Simulation summary

1. OsRuSc2 (#225): DFT (r2SCAN) enthalpy of formation -0.45 eV atom⁻¹
2. K2SiH3F3 (R3m): r2SCAN+rVV10 enthalpy of formation -1.86 eV atom⁻¹